Compound  Symmetry  Case  Theory  Remark  Result
zinc-blende InAs  F-43m  interstitial Al, charge +3, no free-carrier scattering, 1e20 defects/cm³  r2SCAN + T-matrix and Boltzmann transport  this method missed its lab check on dopants that give free carriers; the defect's scattering is probably a little low; the host's gap nearly or wholly closes in this functional  lattice thermal conductivity at 300 K (free paths limited by boundaries to 20 nm) 2.30 W/(m K); lattice thermal conductivity at 300 K (free paths limited by boundaries to 100 nm) 4.27 W/(m K); lattice thermal conductivity at 300 K (free paths limited by boundaries to 1000 nm) 8.34 W/(m K)
C  Fd-3m, no. 227  substitutional Mg atom (Mg_C), neutral charge state, spin magnetic moment 2 μB  HSE06 (partly with r2SCAN force constants) + T-matrix and Boltzmann transport  the same calculation in r2SCAN missed its lab check; leaves out scattering by the defect's spin or reorientation; rough, as it's largely extrapolated to long waves; rough, as its spin state depends on the k-points; rough, as a distortion around the defect is nearly unstable  lattice thermal conductivity at 300 K (1e21 defects/cm³) 70.0 W/(m K)